Computed values

Formula	Space group	System	Theory	Remark	Result
Na4HF3	Pm-3m	-	hybrid DFT (HSE06)	-	formation energy -2.17 eV per atom
Au2 Bi2 Sb1 Sn1	Cm, No. 8	at 1 GPa	hybrid DFT (HSE06)	doubtful: the k-mesh, or the interpolation on it, may be too coarse	density of states within about 0.2 eV of the Fermi level 0.294 states/eV per atom
Ni4 Sb1 Sn3	Cm, No. 8	-	DFT (PBEsol)	-	lattice constant a 7.835 Å; lattice constant b 10.03 Å; lattice constant c 3.930 Å; density 8.842 g/cm³; mean distance to the nearest neighbour 2.540 Å; β of the conventional cell 119.9 °
Br12 Cr1 Cs4 Sn1	R3̄m, No. 166	-	MACE-MPA-0 (machine-learned potential)	-	formation energy -1.39 eV per atom
In5 Li1 S4 Se4	P4̄2m, No. 111	+1% uniaxial strain along [110]	DFT (r2SCAN)	-	energy relative to the unstrained cell 0.448 meV/atom; uniaxial stress, positive in tension 0.592 GPa
F1 Li1 O2 Se1	P2₁/m, No. 11	-	SevenNet-0 (machine-learned potential)	doubtful: it relaxed to a cell whose proportions differ from the given one's by over 8%	bulk modulus 9 GPa
Al2 Mg1 Pd5	I4/mmm, No. 139	-	PET-MAD-S 1.6 (machine-learned potential)	-	shear modulus (Hill average) 53.43 GPa; Young's modulus (Hill average) 140.1 GPa; elastic constant C11 192.8 GPa; elastic constant C12 84.88 GPa; elastic constant C13 103.0 GPa; elastic constant C33 149.3 GPa
C6 Cl8 O4	P1̄, No. 2	-	DFT-LDA	-	electron effective mass 6.91 electron masses